crystal  system  functional  remark  energy of the segregated solute minus that of the solute on a substitutional site in bulk NiAl [eV]
Al substituting for Ni at the Σ9 (221)[1-10] symmetric tilt grain boundary in CsCl-type NiAl  on an Ni site 2.8 Å from the boundary plane, one antisite atom per 0.74 nm²  DFT-r2SCAN  not checked against measurements  -0.69